- CdTe: the study of doping limits (r2SCAN, against HSE06's band edges) EF − EV at the p-type doping limit -0.24 eV, n-type pinning energy below the CBM -0.43 eV, minimum of the electron and hole doping limits -0.43 eV
- Cu2Sr4O7 (P21/c): the study of doping limits (r2SCAN, against HSE06's band edges) EF − EV at the p-type doping limit 0.84 eV, n-type pinning energy below the CBM -0.72 eV
- Sm2Se2S (Pnma): the study of doping limits (r2SCAN+rVV10, against HSE06's band edges) EF − EV at the p-type doping limit -0.19 eV, n-type pinning energy below the CBM -1.63 eV
- ordered Cd0.75Zn0.25Te (P-43m): the study of doping limits (r2SCAN+rVV10, against HSE06's band edges) EF − EV at the p-type doping limit -0.34 eV, n-type pinning energy below the CBM -0.09 eV, minimum of the electron and hole doping limits -0.34 eV